Computed values

When AuAg2Sb [P3m1] is calculated with SevenNet-0 (machine-learned potential) (remark: doubtful: it relaxed to a cell whose proportions differ from the given one's by over 8%), the mean atomic volume is 20.8 Å3/atom.